DFT results

Compound & Space group & Case & Method & Remark & Result \\
\hline
Na$_{2}$TlPS$_{4}$ & I$\bar{4}$2m, #121 & - & r2SCAN+rVV10 & doubtful & hole effective mass (harmonic mean over directions) 0.744 m₀ \\
V$_{2}$TiO$_{5}$ (001) surface & Cmcm, #63 & film 14.6 angstroms in thickness & r2SCAN & - & ionization energy 3.85 eV \\
SrGaAlSe4 & P4/nbm & (101) surface, 7.2 Å film & PBEsol+D3 & - & ionization energy 5.54 eV \\
Sr$_{4}$Pt$_{2}$Au (0001) surface & R$\bar{3}$m, #166 & film 8.5 angstroms in thickness & LDA & doubtful: it includes the strain energy of another functional's geometry & specific surface energy 0.54 J m⁻² \\
Ba$_{9}$Ga$_{4}$ (101) surface & I4/m, #87 & film 10.4 angstroms in thickness & optB88-vdW & doubtful: it includes the strain energy of another functional's geometry & specific surface energy 0.40 J m⁻² \\
V$_{4}$CrMn & P4/mmm, #123 & neutral Mn$_{\mathrm{V}}$ (next to 1 Cr, 4 Mn and 9 V), supercell of 24 atoms & PBEsol & - & electronic DOS in a window of about ±0.4 eV centered on the Fermi energy 0.822 states/eV per atom \\
Zn3S2Te & Imm2 & neutral Te vacancy, 30-atom cell, from the pure elements & r2SCAN & - & E$_{f}$ 2.72 eV \\
InB$_{4}$P$_{5}$ & Imm2, #44 & Cd$_{\mathrm{In}}$, 1 out of 5 & r2SCAN & - & lattice parameter a 3.248 Å; lattice constant b 17.43 Å; c-axis lattice parameter 4.834 Å; average nearest-neighbor distance at the 4-coordinate dopant site 2.469 Å; relative change in volume per atom -1.317 % \\
Ag$_{2}$GeS$_{2}$Te (100) surface & Imm2, #44 & film 8.3 angstroms in thickness & HSE06 & - & computed lowest direct bandgap 2.024 eV \\
CaAgCu$_{3}$Ni & Cm, #8 & - & r2SCAN & - & speed of sound (shear waves, polycrystal) 2.513 km s⁻¹; Debye temperature Θ$_{D}$ from the average sound velocity 342.4 K \\
Sr$_{3}$Pd$_{4}$Sb$_{4}$ & Immm, #71 & neutral Vac$_{\mathrm{Pd}}$ (3-fold site), 33 atoms per supercell, pure elements as reference & TM & doubtful: it includes the strain energy of another functional's geometry & E$_{f}$ 0.94 eV \\
Rh$_{3}$Sn & I4/mmm, #139 & - & r2SCAN & - & lattice parameter a 3.998 Å; c-axis lattice parameter 7.587 Å \\
Nb$_{6}$PdGa & Pm$\bar{3}$, #200 & - & r2SCAN & - & lattice parameter a 5.169 Å \\
GaAl$_{6}$PAs$_{6}$ & R3m, #160 & neutral Vac$_{\mathrm{Al}}$ (site 3 of 6), supercell of 42 atoms & LDA & - & computed largest spacing between adjacent energy levels near the Fermi level 0.527 eV; computed energy gap between occupied and unoccupied states 0.000 eV \\
InAu$_{3}$Sn$_{3}$ (10$\bar{1}$1) surface & R$\bar{3}$, #148 & film 13.1 angstroms in thickness & LDA & - & work function Φ 4.48 eV \\
YCoRuGe$_{2}$ (100) surface & I$\bar{4}$m2, #119 & film 10.1 angstroms in thickness & PBEsol & - & mean distance to the closest neighbouring atom 2.477 Å; film thickness (nucleus to nucleus) 8.436 Å; shortest interatomic distance d$_{min}$ 2.291 Å \\
Ru$_{2}$B$_{3}$ & P6$_{3}$/mmc, #194 & Hf$_{\mathrm{Ru}}$, 1 out of 16 & r2SCAN & - & electronic DOS in a window of about ±0.4 eV centered on the Fermi energy 0.224 states/eV per atom \\
cubic BAs & - & Au$_{\mathrm{B}}$, 1 out of 27 & r2SCAN & doubtful & M$_{tot}$ per cell 0.296 Bohr magnetons; largest single-site spin moment (m$_{max}$) 0.032 Bohr magnetons \\
Mo$_{2}$S$_{3}$Te & C2/m, #12 & 2D sheet, thickness 1 layer & LDA & doubtful: it includes the strain energy of another functional's geometry & formation energy from the elements -0.87 eV atom⁻¹ \\
ZrCoPt2 & I4/mmm & (100) surface, 5.8 Å film & AM05 & doubtful: it includes the strain energy of another functional's geometry & specific surface energy 2.76 J m⁻² \\
CaMgAl (10$\bar{1}$0) surface & P$\bar{6}$2m, #189 & film 13.5 angstroms in thickness & WC & doubtful & electronic DOS in a window of about ±0.2 eV centered on the Fermi energy 0.612 states/eV per atom \\
NaSrBi (10$\bar{1}$0) surface & P$\bar{6}$2m, #189 & film 14.4 angstroms in thickness & HSE06 & - & mean distance to the closest neighbouring atom 3.255 Å; film thickness (nucleus to nucleus) 12.93 Å; shortest interatomic distance d$_{min}$ 3.112 Å \\
TiNbWCo$_{9}$ & Amm2, #38 & Al$_{\mathrm{Co}}$ (next to 8 Co, 2 Nb and 2 W), 1 out of 18 & HSE06 & - & electronic DOS in a window of about ±0.4 eV centered on the Fermi energy 0.352 states/eV per atom \\
SrMgZn$_{2}$Ge$_{2}$ & P$\bar{3}$m1, #164 & - & PET-OMat-S (machine-learned potential) & - & G$_{H}$ 12.72 GPa; Hill-averaged Young's modulus 34.68 GPa; elastic tensor component C$_{11}$ 91.57 GPa; elastic tensor component C$_{12}$ 34.14 GPa; elastic tensor component C$_{13}$ 35.12 GPa; elastic tensor component C$_{33}$ 37.11 GPa \\